Computed values

AgRb3O (P63/mmc) by r2SCAN meta-GGA → rigidity modulus 3 GPa, E-modulus 7 GPa
NbO(PO4) (P41212), (100) surface by r2SCAN meta-GGA → specific surface energy 0.9 J m⁻²
AuGeP (R3m) by HSE06 hybrid DFT → calculated direct band gap 1.85 eV
Sn3ZnSb2 (I-4m2) by r2SCAN+rVV10 → formation energy 0.0 eV/atom
Sn2FeZr (Pmma) by r2SCAN meta-GGA → mean atomic volume 20 Å³ per atom
NiMo2O6 (Pbcn) by r2SCAN+U → formation energy -1.8 eV/atom
LuLa3O6 (Ia-3) by r2SCAN meta-GGA → crystal density 6.63 g/cc, energy relative to competing phases 48 meV atom⁻¹, cohesion energy 7.00 eV/atom
Hg2Ag3LiGe2Te8 (P-4) by r2SCAN+rVV10 → K0 41 GPa
Sn2Al3Nb15 (R32) by r2SCAN meta-GGA → formation energy -0.2 eV/atom
Sc2Si2N4Se (Amm2) by r2SCAN+rVV10 → crystal density 3.83 g/cc, cohesion energy 6.00 eV/atom
Be12Mo (I4/mmm) by r2SCAN meta-GGA → rigidity modulus 164 GPa, E-modulus 357 GPa; vs observed: Be12Mo (phase not stated): Young's modulus 103 GPa (ceramic, 1144 K)
Ba2Sr(BO3)2 (C2/m) by HSE06 hybrid DFT → calculated electronic band gap 5.3 eV
Al3ScO6 (Cc) by r2SCAN meta-GGA → formation energy -3.4 eV/atom
Be7Mg3H20 (P21) by r2SCANh → formation energy -0.1 eV/atom
alpha-Mn3O4 by r2SCAN+U, by a search for non-collinear orders → M_tot (noncollinear) 0.00 μB per formula unit
IrOsTi3 (I4mm), spin-unpolarized by r2SCAN meta-GGA → crystal density 11.66 g/cc, cohesion energy 6.63 eV/atom, D(EF) 0.33 per eV per atom
NiMn4 (I4/m), (001) facet by r2SCAN meta-GGA → specific surface energy 1.8 J m⁻²
Ca4P2Te (I-42d) by r2SCAN meta-GGA → calculated direct band gap 2.04 eV
Ni2YLaTe5 (P1) by r2SCAN+rVV10 → formation energy -1.0 eV/atom
Zn3CoO4 (P3m1) by r2SCAN+U → rigidity modulus 40 GPa, E-modulus 110 GPa
AlIrMn2 (Pmn21) by r2SCAN meta-GGA → magnetic moment 0.1 μ_B/atom
AlMn4Ti4 (R-3) by DFT (PBEsol) → maximum magnetic moment on an individual atom 1.07 Bohr magnetons, spontaneous magnetization 0.28 T, magnitude of the spin polarization at the Fermi level 45 %, magnetic energy difference ΔE = E_other − EFM (lowest-energy other order) 17 meV per magnetic atom
Na2Zn2O3 (P41212) by HSE06 hybrid DFT → calculated direct band gap 2.96 eV
Mn2TeCl2 (Ibam) by a test of r2SCAN+rVV10's magnetic order (no splitting calculated) → mean AM spin splitting at the HSE06 level 0.000 eV